Simulation summary

With an independent-particle absorption spectrum with spin-orbit coupling (PBE, with HSE06's shift), we obtain for LiPbBr3 in R3c (gap: HSE06, wavelength: 589, thickness: 500) a Abbe number with spin-orbit coupling of 12.3.
With an independent-particle absorption spectrum with spin-orbit coupling (PBE, with HSE06's shift), we obtain for Pb₃Pa₂O₈ in I4/mmm (gap: HSE06, wavelength: 589, thickness: 500) a Abbe number with spin-orbit coupling of 11.3.